DFT results

r²SCAN on HSE06 geometries predicts that Cr_Hf in ZrHfO4 (No. 7) (polar orthorhombic phase, Hf and Zr in alternate (001) planes, charge -1, spin 3/2, about C1 symmetry, nucleus: Zr with 7 O at 2.04 to 2.27 Å, 3.36 Å from the atom with the most spin) (remark: hardly checked against measurements for such a metal; the isotropic part is numerically unsure by about 3 MHz; the isotropic part lacks core polarization; in a test radical the isotropic part was over 25% off the all-electron value) has a ⁹¹Zr Fermi contact term A_iso of -2.39 MHz.
r²SCAN ΔSCF on r²SCAN+rVV10 geometries predicts that an O atom (bonded to C, and to Al of the surface; O-C 1.21 Å, O-surface Al 1.87 Å; one of 2 alike) of intact adsorbed Mo(CO)6 on bare AlN(10-10) (coverage 1.08 per nm²) (remark: not checked against measurements; a bond of the surface opens) has a shift in O 1s binding energy from O bonded to C in gaseous hexacarbonylmolybdenum of -1.74 eV, an initial-state part of the O 1s shift (relative to O bonded to C in gaseous hexacarbonylmolybdenum) of -0.44 eV and a final-state (screening) part of the O 1s shift (relative to O bonded to C in gaseous hexacarbonylmolybdenum) of -1.30 eV.
DFT-r2SCAN gives an O atom (bonded to 2 In and 2 Zn at 1.94 to 2.24 Å) (the lower in coupling of 2 such) in amorphous oxide of In and Zn in the atomic ratio 2:1 (defect-free, quenched sample 7) (remark: such values missed their lab check; a learned potential made the glass) a ¹⁷O QCC (C_Q) of -2.36 MHz and an asymmetry parameter η of the electric field gradient tensor of 0.86.
rev-vdW-DF2 predicts that Ni(dmap)2 adsorbed on Al/Ni-terminated NiAl(110) precovered with 7.3 CH3 per nm² (1.64 nm² cell, dmap: 1-dimethylamino-2-propoxide) (remark: this method missed its lab check on clean surfaces; it binds differently on the clean surface) has a shift in adsorption energy vs. the clean surface (positive if weaker) of 1.23 eV.